Computed values

Within hybrid DFT (HSE06), LiSrB<sub>3</sub>S<sub>6</sub> [No. 9] is found to have a calculated bandgap energy of 3.87 eV.
Within DFT (r2SCAN), Mg<sub>14</sub>ZnGa [No. 187] is found to have a calculated bandgap energy of 0.00 eV.